crystal  symmetry  system  theory  remark  result
α-cristobalite SiO2(101) with 4.9 single silanols per nm²  -  band of the antisymmetric C-H stretch of CH3 bonded to O (6 modes per cell) at the reacting site before the step O-Hf(OMe)3* + H2S → O-Hf(OMe)2(SH)* + MeOH (earlier: Hf(OMe)4 monomer binds at O-H and loses OMe as MeOH), 1.6 nm² cell  DFT (PBEsol)  not checked against measurements; rough, from few k-points  IR intensity per cell summed over both in-plane directions 97 km/mol
Cu  Fm-3m  Br–vacancy complex, Br coordinated by 12 Cu, vacancy formation energy included, Br referenced to gas-phase Br₂  PBEsol on rescaled r2SCAN geometries  not checked against measurements  solution energy E_sol excluding zero-point energy 1.97 eV; solution energy including r2SCAN zero-point energy 1.98 eV
TiSi2  Fddd  Bi migration by the vacancy mechanism, on Si's site, paired with a vacancy of Si, axes a < b < c, rich limits set by the pure elements or spontaneous vacancies, ignoring other compounds  RPBE on r2SCAN geometries  the same calculation in r2SCAN missed its lab check; diffusion in real samples may be far faster  activation energy for diffusion including vacancy formation in the titanium-rich limit 1.98 eV; activation energy for diffusion including vacancy formation in the silicon-rich limit 2.75 eV
amorphous indium gallium zinc oxide with an atomic ratio of In:Ga:Zn = 2:1:2  -  O atom (bonded to 1 Ga and 3 Zn; 2.85 Å from the defect) at an O vacancy (charge +2; the missing O was bonded to 1 In, 1 Ga and 1 Zn; nearest metals Ga at 1.9 Å, Zn at 2.0 Å, In at 2.6 Å, Ga at 3.3 Å and Ga at 3.3 Å)  r2SCAN meta-GGA  such values missed their lab check; a learned potential made the glass; includes a lasting rearrangement of the glass  oxygen-17 quadrupolar coupling C_Q 3.14 MHz; asymmetry parameter of the nuclear quadrupole interaction 0.80
In located at the Σ5 (001) twist grain boundary of bcc Mo  -  substitutional at the most compressed Mo site, one solute per 0.99 nm²  r2SCAN meta-GGA  this method missed its lab check  segregation energy relative to a substitutional site in bulk Mo (negative = favorable segregation) -0.21 eV
zincblende InP  F-43m  substitutional C impurity at the P site complexed with a P-on-In antisite defect (C_{P}–P_{In}), charge 0, spin 1/2, about Cs symmetry, nucleus: P with 3 In at 2.56 to 2.58 Å and 1 P at 2.60 Å, with the most spin  PBEsol on HSE06 geometries  -  Voronoi atomic spin population ρ 0.195 electrons
the reaction CH3OH* → CH3* + OH* on Ir(111) precovered with 1.9 (Cp) per nm²  -  1.61 nm² cell  rev-vdW-DF2  this method missed its lab check on clean surfaces' barriers; the layer has a lower arrangement that the search missed; it binds differently on the clean surface; the clean surface's cell may differ in width  E_TS(covered) − E_TS(clean), both relative to the gas phase -0.15 eV
F-terminated wurtzite ZnO(10-10) with 11.9 F/nm²  -  ligand transfer F* + CF3COOH → CF3COO* + HF, which hands CF3COO to a top Zn atom (originally bonded to 4 F and 1 O), surface area of 1.34 nm² per cell  HSE06-D3(BJ)//r2SCAN+rVV10  r2SCAN+rVV10 missed its lab check on barriers; a lower path may exist; the barrier may be largely the molecule's release from another site; the saddle may be that of another motion; the surface is metastable, as it has a lower form  barrier height measured from the adsorbed state 0.65 eV; energy of the TS referenced to the separated reactants -0.24 eV; E_a,rev (from the adsorbed products) 0.30 eV
gas-phase reaction ScCl₃ + HBr → ScBrCl₂ + HCl  -  -  collision-limit rate theory on PW6B95-D3(BJ)//ωB97X-D3(BJ)  the same calculation in ωB97M-V missed its lab check on rates; no saddle was found, and the real rate may be far lower  log10 of an upper bound on the high-pressure-limit rate coefficient in cm³ molecule⁻¹ s⁻¹ at 100 °C -9.6; log10 of an upper bound on the high-pressure-limit rate coefficient in cm³ molecule⁻¹ s⁻¹ at 200 °C -9.6; log10 of an upper bound on the high-pressure-limit rate coefficient in cm³ molecule⁻¹ s⁻¹ at 300 °C -9.5; log10 of an upper bound on the high-pressure-limit rate coefficient in cm³ molecule⁻¹ s⁻¹ at 400 °C -9.5
NiSi  Pnma  carbon-nitrogen complex with each atom occupying its own nickel vacancy in an off-centre position, MnP type structure, 96-site supercell, 3.17 Å apart, on lattice sites 3.34 Å apart, sharing 1 host neighbour, C beside 4 Si and 1 Ni, N beside 3 Si and 1 Ni  RPBE on rescaled r2SCAN geometries  not checked against measurements; may include binding to the vacancies beside the guests; the interaction reaches far, so further shells and periodic images may matter  pair binding energy (positive when binding is favorable) -0.171 eV
Si₀.₅Ge₀.₅(100) with coadsorbed OH (on every dimer Si) and H (on every dimer Ge) in an alternating-side pattern along the row  -  etch step (*Ge)2(*GeH)Si(OH) + HF(g) + H2O(g) → (*Ge)2SiF(OH) + *GeH2 + H2O(g) (HF breaking the Si-Ge dimer bond, with H2O as the proton's relay), at the silicon atom that originally has one 1.66 Å Si-O bond and 2.39, 2.39 and 2.46 Å Si-Ge bonds, losing the 2.46 Å bond, 1.22 nm² per cell  rev-vdW-DF2//r2SCAN+rVV10  r2SCAN+rVV10 missed its lab check on barriers; one random arrangement of the alloy  barrier height ΔE‡ above the adsorbed pre-reaction complex 0.80 eV; ΔE‡ measured from the separated reactants -0.41 eV; reverse activation barrier measured from an intermediate state 1.41 eV; effective activation energy E_a,eff (largest rise from any state to any subsequent state, desorption included) 0.80 eV
the aqueous cleavage of the Ge-O bond of Ge(OH)3-OSiH3 (a cluster model of SiGe's oxide) by H3PO4  -  1 further explicit water, etchant at 1 mol/L, associative path  ωB97M-V/C-PCM//B3LYP-D4  this method missed its lab check  effective activation Gibbs energy at 25 °C (maximum rise above the lowest preceding minimum, reactants included) 38.6 kJ/mol; log10(k_Eyring/s⁻¹) per bond at 25 °C with 1 mol/L etchant 6.0
BN  F-43m  substitutional Mn impurity at the B site (Mn_{B}), chemical potentials referenced to the elemental phases  r2SCAN with HSE06 band edges  not checked against measurements  formation energy with the Fermi level at midgap 6.73 eV; equilibrium charge state for a mid-gap Fermi level 0.00 e
CH₂CH₂OH on CH₃-precovered Ru(0001) (5.9 CH₃/nm²)  -  in-plane cell area 1.02 nm²  rev-vdW-DF2  this method missed its lab check on clean surfaces  E_form (ref. CH₄(g), H₂O(g), H₂(g)) 1.53 eV; change in adsorbate binding energy from the clean surface (positive = weakened, negative = strengthened) 0.34 eV
single nitrogen atom on a suspended graphene membrane with one six-membered ring removed and the 6 pore-rim atoms replaced by oxygen  -  as landed  r2SCAN+rVV10  bonds of the sheet break open  distance to the membrane center plane 1.12 angstrom; Bader charge q on the N atom -1.36 e; magnetic moment in the PAW sphere of N 0.12 Bohr magnetons; minimum N(guest)–C(sheet) distance 1.33 angstrom; maximum displacement magnitude u_max among sheet atoms 0.96 angstrom; net magnetic moment 0.99 Bohr magnetons
Ta2C  P-3m1  Sn on C's site, rich limits set by the pure elements or spontaneous vacancies, ignoring other compounds  PBEsol on r2SCAN geometries  not checked against measurements  Sn impurity formation energy in the Ta-rich limit, referenced to bulk Sn 7.16 eV; Sn impurity formation energy in the C-rich limit, referenced to bulk Sn 9.16 eV
Ag  Fm-3m  Li diffusion via vacancies, occupying the Ag lattice site, associated with a missing Ag atom  r2SCAN meta-GGA  this method missed its lab check on differences between solutes  diffusion activation energy at the equilibrium vacancy concentration 1.45 eV; activation energy for diffusion with a frozen-in vacancy concentration 0.61 eV
ZnMgSe₂  P-4m2  substitutional Co impurity at the Mg site (Co_{Mg}), chemically ordered alloy  DD-RSH-CAM  this method missed its lab check  only stable charge state 0.00 e
HfZrO4  Pc  Al on Zr's site next to Ga on Hf's site, polar orthorhombic phase, Hf and Zr in alternate (001) planes, charge -1, spin 1/2, about C1 symmetry, nucleus: Hf with 7 O at 2.02 to 2.27 Å, 3.23 Å from the atom with the most spin  r2SCAN on HSE06 geometries  this charge is never the stable one  Voronoi atomic spin population ρ -0.002 electrons
MoC  P-6m2  Cr on Mo's site  r2SCAN meta-GGA  not checked against measurements  solution energy of Cr relative to bulk Cr and bulk Mo 1.00 eV
the gas-phase reaction Ru(acac)2(CO) + SiH3OH → RuH(OSiH3)(acac)2(CO)  -  second reactant: a molecular model of a lone silanol, in its smallest model; surface modeled: silica; acac: acetylacetonate  transition-state theory with Eckart tunneling on PW6B95-D3(BJ)//ωB97X-D3(BJ)  not checked against measurements  log₁₀ of the second-order rate constant (cm³ molecule⁻¹ s⁻¹) in the infinite-pressure limit at 100 °C -33.1; log₁₀ of the second-order rate constant (cm³ molecule⁻¹ s⁻¹) in the infinite-pressure limit at 200 °C -29.4; log₁₀ of the second-order rate constant (cm³ molecule⁻¹ s⁻¹) in the infinite-pressure limit at 300 °C -26.9; log₁₀ of the second-order rate constant (cm³ molecule⁻¹ s⁻¹) in the infinite-pressure limit at 400 °C -25.1
amorphous In-Zn-O with In:Zn = 1:2  -  In atom (bonded to 6 O; 3.37 Å from the defect) at interstitial H (charge -1; as H on metal; nearest metals Zn at 1.8 Å, In at 2.0 Å, Zn at 2.8 Å, Zn at 3.0 Å and In at 3.0 Å)  LAK on r2SCAN geometries  such values missed their lab check, which had only other elements; a learned potential made the glass; usually not the lowest form at this charge  ¹¹⁵In quadrupolar coupling constant C_Q 194 MHz
aqueous cleavage of the Si-O bond of Si(OH)3-OH by water (helped by ethylenediamine)  -  with 3 extra explicit water molecules and 1 M etchant, via an associative route other than the lowest route identified  PBE0-D3(BJ)/SMD//B3LYP-D4  this method missed its lab check  effective activation Gibbs energy at 25 °C (maximum rise above the lowest preceding minimum, reactants included) 60.2 kJ/mol
amorphous indium gallium zinc oxide with an atomic ratio of In:Ga:Zn = 3:2:1  -  Zn atom (bonded to 5 O at 1.99 to 2.21 Å), pristine structure from quench run 8  r2SCAN meta-GGA  such values missed their lab check; a learned potential made the glass  nuclear quadrupole coupling constant C_Q of ⁶⁷Zn 10.8 MHz; asymmetry parameter of the nuclear quadrupole interaction 0.57
Ni(tmeda)Cl₂ + O → Ni(CH₃N(CH₂)CH₂CH₂N(CH₃)CH₃)Cl₂ + OH in the gas phase  -  tmeda: tetramethylethylenediamine  ωB97X-D3(BJ)  -  R_C–H (reacting bond in reactant 1) 1.10 angstrom; Mayer bond order of the reacting C-H bond in the first reactant 0.94; Ni Hirshfeld charge (first reactant) 0.28 e; Hirshfeld (stockholder) charge on the carbon atom at the site of reaction in the first reactant -0.06 e
aqueous [TeO(C₆H₅O₇)(OH)₃]²⁻ ion  -  octahedral, singlet, ligand bound by 1 alcohol O and 1 carboxyl O, protonated at carboxyl O; ligand, in any protonation state: citrate  ωB97M-V/SMD//B3LYP-D4 with 12 explicit outer waters  -  net IAO charge on the outer-sphere waters -0.47 e
gas-phase dissociative ionization e⁻ + Co(CO)(NO)(py) → Co(CO)(py)⁺ + NO + 2 e⁻  -  py: pyridine  ωB97M-V//ωB97X-D3(BJ)  not checked against measurements; the double hybrid and the other functionals disagree; spin-contaminated  thermochemical threshold E_th(0 K) 6.97 eV
clean (-111)-oriented monoclinic HfO₂ surface  -  O atom (bonded to H and C, and to Hf of the surface; donating an H bond to O) of intact adsorbed CF3COOH, coverage 0.76 × 10¹⁴ cm⁻²  HSE06 ΔSCF on r2SCAN+rVV10 geometries  not checked against measurements; at best metastable, as a reacted form is lower; a bond of the surface opens  O 1s core-level shift (CLS) from the O with H and C as bonded neighbors in an isolated CF₃COOH molecule -3.28 eV
reaction Al(Me-amd)Cl2* → AlCl2* + Me-amd* on Al/Cu-terminated η2-CuAl(001) (axes b < c < a)  -  Me-amd: N,N'-dimethylacetamidinate  harmonic transition-state theory on optB88-vdW//rev-vdW-DF2  the same calculation in rev-vdW-DF2 missed its lab check on barriers  log10 k_fwd (s⁻¹) at 200 °C 11.2; log10 k_fwd (s⁻¹) at 300 °C 11.6; log10 k_fwd (s⁻¹) at 400 °C 11.8; log10 of the reverse rate constant in s⁻¹ at 300 °C, per site at unit coverages 10.8; log₁₀ of the surface reaction probability per collision from the gas phase at 300 °C 0.0
amorphous indium gallium zinc oxide with an atomic ratio of In:Ga:Zn = 1:4:1  -  O atom (bonded to 3 Ga; 2.43 Å from the defect) at interstitial H (charge -1; as H on metal; nearest metals Ga at 1.7 Å, Ga at 1.8 Å, Ga at 2.7 Å, Ga at 2.9 Å and Zn at 3.2 Å)  LAK on r2SCAN geometries  such values missed their lab check; a learned potential made the glass; usually not the lowest form at this charge  oxygen-17 quadrupolar coupling C_Q 5.23 MHz
GaAs  F-43m  substitutional Ga on the As site at the Ga core of the full 60° dislocation, Burgers vector 1/2⟨110⟩, line along ⟨110⟩, glide plane (111), core structure: glide set, with a 5/7 ring and a single period, one defect per 16.0 Å of line  HSE06 on r2SCAN geometries  the same calculation in r2SCAN missed its lab check in Si  binding energy to the dislocation in charge state 0 (positive = attractive) 1.35 eV
zircon-type ZrSiO₄  -  substitutional P impurity at the Si site complexed with interstitial H (P_{Si}–Hᵢ), charge -2, atom: P with 1 H at 1.38 Å, 3 O at 1.66 to 1.81 Å and 1 Si at 2.48 Å, part of the defect  PBEsol ΔSCF on r2SCAN geometries  such values missed their lab check, which had only other elements  P 2p core-level shift with respect to P_Si in the +1 charge state -3.92 eV